Computed values

| Crystal | Space group | Method | Lowest Drude plasma frequency in any crystal direction [eV] | Highest Drude plasma frequency along any direction [eV] | rms group velocity of electrons at the Fermi energy [10⁵ m/s] | ρλ [10⁻¹⁶ Ω m²] | Resistivity times electron mean free path along the axis where the product is smallest [10⁻¹⁶ Ω m²] | ρ × λ (worst-case axis) [10⁻¹⁶ Ω m²] |
|---|---|---|---|---|---|---|---|---|
| B20 CoSi | - | r2SCAN | 0.88 | 0.88 | 1.49 | 114.2 | 114.2 | 114.2 |
| CaZn$_2$ | P6/mmm | r2SCAN | 6.29 | 6.52 | 7.26 | 9.3 | 8.8 | 10.6 |